Relaxed structures from a DFT study of the reaction Si3H8* → SiH3SiH2* + SiH3* on Si-terminated tetragonal WSi2(112) precovered with 14.5 Si per nm²

They can include metastable forms and reference structures, such as a clean host or a free molecule. Learned potentials proposed many of the starting structures, and made any amorphous part.

A slab (Si78W24), relaxed in rev-vdW-DF2 with the first 48 atoms held:
102
Lattice="12.8777 0 0 -3.2607 9.6582 0 0 0 30" pbc="T T F"
Si 3.079 3.092 6
Si 9.518 3.092 6
Si -0.154 6.311 6
Si 6.285 6.311 6
Si 3.051 9.531 6
Si 9.49 9.531 6
Si 5.51 2.3 6.67
Si 11.949 2.3 6.67
Si 2.276 5.519 6.67
Si 8.715 5.519 6.67
Si -0.957 8.739 6.67
Si 5.482 8.739 6.67
W 1.479 1.485 7.321
W 7.918 1.485 7.321
W 4.685 4.705 7.321
W 11.124 4.705 7.321
W 1.451 7.924 7.321
W 7.89 7.924 7.321
Si 3.887 0.671 7.973
Si 10.326 0.671 7.973
Si 0.654 3.89 7.973
Si 7.093 3.89 7.973
Si 3.86 7.109 7.973
Si 10.299 7.109 7.973
Si 3.085 3.098 8.643
Si 9.524 3.098 8.643
Si -0.148 6.317 8.643
Si 6.29 6.317 8.643
Si 3.057 9.537 8.643
Si 9.496 9.537 8.643
W 5.493 2.283 9.294
W 11.932 2.283 9.294
W 2.26 5.503 9.294
W 8.699 5.503 9.294
W -0.973 8.722 9.294
W 5.465 8.722 9.294
Si 1.462 1.468 9.946
Si 7.901 1.468 9.946
Si 4.668 4.688 9.946
Si 11.107 4.688 9.946
Si 1.435 7.907 9.946
Si 7.874 7.907 9.946
Si 3.893 0.676 10.616
Si 10.332 0.676 10.616
Si 0.66 3.896 10.616
Si 7.099 3.896 10.616
Si 3.866 7.115 10.616
Si 10.304 7.115 10.616
W 9.49 9.535 11.23
W 3.086 3.095 11.3
W 9.51 3.079 11.255
W -0.152 6.332 11.319
W 6.284 6.316 11.323
W 3.041 9.513 11.318
Si 5.502 2.256 11.9
Si 11.917 2.277 11.907
Si 2.262 5.505 11.913
Si 8.717 5.496 11.886
Si -1.017 8.741 11.944
Si 5.469 8.712 11.919
Si 1.446 1.49 12.572
Si 4.691 4.699 12.628
Si 7.953 7.998 12.552
Si 7.913 1.454 12.699
Si 11.1 4.669 12.653
Si 1.435 7.949 12.69
W 10.36 0.696 13.229
W 0.655 3.915 13.177
W 7.133 3.873 13.195
W 10.305 7.091 13.238
W 3.858 0.732 13.269
W 3.857 7.105 13.324
Si 9.561 3.113 13.845
Si 6.339 6.246 13.918
Si -0.195 6.255 13.892
Si 2.975 3.106 13.971
Si 2.968 9.495 14
Si -0.507 1.887 14.445
Si 5.417 2.578 14.499
Si 2.239 5.535 14.514
Si 8.698 5.519 14.47
Si -1.156 8.845 14.495
Si 5.361 9.067 14.484
Si 8.798 8.723 14.764
Si 2.71 1.379 15.677
Si -0.374 4.134 15.671
Si 4.868 5.984 15.741
Si 9.706 1.465 15.793
Si 7.785 3.282 15.796
Si 10.861 5.951 15.754
Si 7.224 7.245 16.039
Si 4.849 0.374 16.106
Si -0.143 7.454 16.087
Si 3.532 7.868 16.104
Si 0.476 0.575 16.183
Si 3.786 3.886 16.293
Si 1.691 5.083 16.775
Si 5.681 2.491 16.938
Si 8.676 5.402 16.891
Si 5.587 8.947 16.873
Si 11.743 2.238 16.985
Si 1.703 7.393 17.571
